HSE06 gives calcium molybdate (No. 125) (remark: doubtful) a hole mass (harmonic mean over directions) of 1.865 m_e.

r2SCAN+rVV10 predicts that the neutral S vacancy (VS) (site 2 of 3) in PbCd5S3Te3 (No. 8) (36-atom cell, μi = μi(pure element)) has a defect formation energy of 3.35 eV.

EV93 predicts that the (11-20) face of ErTlSe2 (No. 166) (4.1 Å thin film) has an ionization potential of 4.87 eV.

N12 gives a neutral H interstitial in CoPd9Cu2 (P4/mmm) (48-atom cell) (remark: not the ground state; doubtful) a net spin moment of the cell of 12.11 μB.

rev-vdW-DF2 predicts that PbZnSe2 (No. 186) has a theoretical smallest direct gap of 1.046 eV.

rMS-RPBEl predicts that Hf2ZrRhAu2Al3 (No. 38) has a density of states within about 0.4 eV of the Fermi level of 0.525 states/eV per atom.

HSE03 gives CrTiHfN3 (No. 156) (remark: not the ground state) a largest spin moment on one atom of 2.340 μB.

HSE06 gives the (001) face of Ag4Cu5 (No. 2) (5.8 Å thin film) (remark: doubtful: it includes the strain energy of another functional's geometry) a surface energy of 0.98 J/m².